Computed values

a single Cu adatom on Cu(100) with Mn in a quarter of its top layer by RPBE (remark: the same calculation in r2SCAN+rVV10 missed its lab check on metal adatoms; the added element's arrangement is assumed) → adsorption energy from the free atom (negative if bound) -2.564 eV
a single Cu adatom on one layer of pseudomorphic W on Ru(0001) by RPBE (remark: the same calculation in r2SCAN+rVV10 missed its lab check on metal adatoms; the added element's arrangement is assumed) → adsorption energy from the free atom (negative if bound) -3.269 eV
single Ru adatom on the W_0.75Mn_0.25 top layer of W(110) by r2SCAN+rVV10 (remark: this method missed its lab check on metal adatoms; the added element's arrangement is assumed) → adsorption energy from the free atom (negative if bound) -6.638 eV